Calculated properties

LDA run on GaBAsSb (R3m), biaxial ε∥ = +0.8%, (0001) plane finished: cell volume per atom = 20.1 Å³ per atom
GW (G0W0@PBE) run on antifluorite Li2Se (Fm-3m) finished: calculated energy band gap = 4.41 eV
LDA run on Sc2AlN3 (I4/mmm) (remark: doubtful: the gap is so narrow that the bands may be crossed or inverted) finished: calculated energy band gap = 0.05 eV
PET-MAD-S 1.6 (machine-learned potential) run on TiCuAl2 (P-6m2) finished: incompressibility = 100 GPa